Simulation summary

Calculations on Ag₂Cr₂SbS₆ (C2/m, no. 12) with r²SCAN yield a conduction-band effective mass of 5.10 m0.
Calculations on Ag7Ga3 (C2/m) with r²SCAN yield a width of the photon-energy range with hyperbolic dispersion of 0.00 eV and an avg. Im ε_inter for λ from 800 to 2500 nm of 45.